Simulation summary

Compound & System & Method & Remark & Ru 3d5/2 BE (vs. EF, one-point calibration to experiment) [eV] & XPS chemical shift of Ru 3d5/2 from the substrate component [eV] \\
\hline
Ru(0001) with one hcp-bound O atom per four top-layer Ru atoms (2×2 periodicity) & surface Ru atom (bonded to H and 9 Ru; 1.2 Å below the adsorbate-free surface's top heavy atom) beside intact adsorbed SiMe4, areal coverage of 0.99 per square nanometer & RPBE ΔSCF on r2SCAN+rVV10 geometries & its lab check passed, but had no case like this & 279.61 & -0.39 \\